Calculated properties

compound; space group; theory; polycrystalline longitudinal sound velocity [km s⁻¹]; polycrystalline shear wave velocity v_s [km s⁻¹]; Θ_D (elastic) [K]; measured
monoclinic AlNbO4; C2/m; r²SCAN, from the elastic constants; 8.36; 4.36; 634; -
ScCrTeO6; P321; r²SCAN, from the elastic constants; 7.57; 4.13; 612; -
LaRh2P2; P4/nmm; r²SCAN, from the elastic constants; 5.72; 3.05; 394; -
MgZn3O4; Cm; r²SCAN, from the elastic constants; 6.35; 2.97; 437; -
SrAs2O6; P63/mcm; r²SCAN, from the elastic constants; 6.50; 3.56; 500; -
Mg3ZnTe4; P-43m; r²SCAN+rVV10, from the elastic constants; 3.83; 1.89; 197; -
MgAlBO4; Pnma; r²SCAN, from the elastic constants; 9.95; 5.94; 947; -
LiGaO2; Pna21; r²SCAN, from the elastic constants; 6.22; 3.46; 520; transverse speed of sound 3500 m/s (orthorhombic, class 2mm, piezoelectrically stiffened shear mode v4D)
Mg2ZnSeS2; Cmc21; r²SCAN+rVV10, from the elastic constants; 5.42; 2.65; 313; -
LaMg2P2; P-3m1; r²SCAN, from the elastic constants; 6.12; 3.63; 423; -
ZnAs; Pbca; r²SCAN, from the elastic constants; 4.69; 2.72; 333; -
Zn2TiON2; Cmc21; r²SCAN, from the elastic constants; 6.76; 3.25; 476; -